Calculations on calcium metaborate-I with DFT (r2SCAN) yield a net magnetic moment μ of 0.00 μB per atom.

With DFT (LDA), we obtain for Rb3Au3Zn4 (space group P-3m1) a net magnetic moment μ of 0.00 μB per atom.

Calculations on HoVB4 (space group P6/mmm) with DFT (PBEsol) (remark: 4f moments left out) yield a net magnetic moment μ of 0.00 μB per atom.

Calculations on Cs3AsTe4 (space group Pnma) with r2SCAN+rVV10 yield a net magnetic moment μ of 0.00 μB per atom.

Calculations on BaSr3O4 (space group R-3) with DFT (r2SCAN) yield a net magnetic moment μ of 0.00 μB per atom.

Calculations on In2AsTe (space group R-3m) with r2SCAN+rVV10 yield a net magnetic moment μ of 0.00 μB per atom.

With DFT (r2SCAN), we obtain for Rb3MgTiBr9 (space group P3m1) a net magnetic moment μ of 0.00 μB per atom.

With hybrid DFT (HSE06), we obtain for indium zinc sulfide (space group P2/m) a net magnetic moment μ of 0.00 μB per atom.

Calculations on NaInTe2 (space group R-3m) with DFT (r2SCAN) yield a net magnetic moment μ of 0.00 μB per atom.

Calculations on Ca3Bi2Te6 (space group P2/m) with r2SCAN+rVV10 yield a net magnetic moment μ of 0.00 μB per atom.

With DFT (r2SCAN), we obtain for A15 Mo3Ge a net magnetic moment μ of 0.00 μB per atom.

With r2SCAN+rVV10, we obtain for pirquitasite (AZTS) (space group I-4) a net magnetic moment μ of 0.00 μB per atom.